Calculated properties

Compound, System, Functional, Remark, ε(+1/0) − E_VBM (monolayer MoS2) [eV], "(+1/0) thermodynamic charge transition level referenced to the conduction-band minimum of monolayer MoS2, positive downward [eV]", +1/0 CTL referenced to the VBM of amorphous SiO2 [eV], (+1/0) charge transition level below the CBM of amorphous SiO2 [eV]
Mo substituting for Si near the interface of amorphous SiO2 on single-layer MoS2, "3.1 Å into the amorphous SiO2 from interface 2, at a site bonded to 4 O", HSE06+D3(BJ), one site in one model; includes a wider rearrangement of the stack; this method missed its lab check, 0.40, 1.72, 3.15, 4.32